Simulation summary

| Formula | Symmetry | Case | Theory | Remark | E_surf [J/m2] |
|---|---|---|---|---|---|
| Pd5Ag4Zn | P4/mmm | (110) surface, 4.0 Å film | r2SCAN+D3(BJ)-ATM | doubtful: it includes the strain energy of another functional's geometry | 1.58 |
| tetragonal Rb2PoCl6 | I4/m, no. 87 | (1 0 1) surface plane, slab thickness = 17.9 Å | LDA | doubtful: it includes the strain energy of another functional's geometry | 0.09 |
| CsRbPdSe2 | Imm2 | (100) surface, 11.5 Å film | rev-vdW-DF2 | doubtful: it includes the strain energy of another functional's geometry | 0.70 |
| orthorhombic MgSc2In | Pmmm, no. 47 | (1 1 0) surface plane, slab thickness = 7.7 Å | PET-OMat-S (machine-learned potential) | - | 1.00 |
| MoNi8 | I4/mmm | (100) surface, 7.4 Å film | EAM (force field) | - | 1.95 |
| tetragonal TiRh5Zn2 | I4/mmm, no. 139 | (1 0 0) surface plane, slab thickness = 5.9 Å | MACE-MPA-0 (machine-learned potential) | - | 1.99 |
| trigonal ordered LaAgSi0.5Sn0.5 | P3m1, no. 156 | (11-20) surface plane, slab thickness = 9.3 Å | WC | doubtful: it includes the strain energy of another functional's geometry | 1.13 |
| rhombohedral ScPt4Al3 | R-3m, no. 166 | (11-20) surface plane, slab thickness = 6.4 Å | GGA-PBEsol | - | 1.57 |
| monoclinic AgPbAsS3 | P21/c, no. 14 | (0 0 1) surface plane, slab thickness = 10.8 Å | r²SCAN | - | 0.28 |
| VPd | P4/nmm | (001) surface, 5.9 Å film | MEAM (force field) | - | 2.45 |
| orthorhombic Hf5TaRu6 | Immm, no. 71 | (0 0 1) surface plane, slab thickness = 20.3 Å | SG4 | doubtful: it includes the strain energy of another functional's geometry | 2.40 |
| monoclinic Li2HgHF6 | C2/m, no. 12 | (1 0 0) surface plane, slab thickness = 5.6 Å | r²SCAN | - | 0.27 |
| tetragonal La3Ti2N6 | I4/mmm, no. 139 | (1 0 1) surface plane, slab thickness = 11.6 Å | r²SCAN | - | 1.27 |
| MgCd2Se3 | P-3m1 | (10-10) surface, 3.4 Å film | r²SCAN | - | 0.47 |
| tetragonal MgY5Sc4 | P4/mmm, no. 123 | (1 0 1) surface plane, slab thickness = 10.2 Å | HSE | doubtful: it includes the strain energy of another functional's geometry | 1.04 |
| tetragonal TiAu4 | I4/m, no. 87 | (1 0 0) surface plane, slab thickness = 9.7 Å | LDA | doubtful: it includes the strain energy of another functional's geometry | 2.05 |
| Al3As2Sb | Pmn21 | (010) surface, 12.4 Å film | rVV10 | doubtful: it includes the strain energy of another functional's geometry | 0.69 |
| Ag2HgSiSe4 | I-42m | (100) surface, 11.7 Å film | GGA-PBEsol | - | 0.40 |
| Hf3Mo2Pd | Cmmm | (010) surface, 6.9 Å film | MACE-MPA-0 (machine-learned potential) | - | 2.34 |
| trigonal Pt7Ni2 | P-31m, no. 162 | (11-20) surface plane, slab thickness = 9.4 Å | r2SCAN+rVV10 | doubtful: it includes the strain energy of another functional's geometry | 2.41 |
| tetragonal Y5Te | P4/mmm, no. 123 | (1 1 0) surface plane, slab thickness = 5.4 Å | r²SCAN | - | 0.81 |
| tetragonal PdZn3 | I4/mmm, no. 139 | (1 0 0) surface plane, slab thickness = 7.4 Å | PET-OMat-S (machine-learned potential) | - | 1.13 |
| orthorhombic BaMgY2O5 | Immm, no. 71 | (1 0 0) surface plane, slab thickness = 5.6 Å | HSE | - | 1.35 |
| Ti3Nb2Al2 | R-3m | (0001) surface, 13.3 Å film | PET-OMat-S (machine-learned potential) | - | 2.23 |